Zn₂Hg₃S₄Te (R3m, rhombohedral) was studied in PET-MAD-S 1.6 (machine-learned potential), where its bulk modulus B0 equals 56 GPa.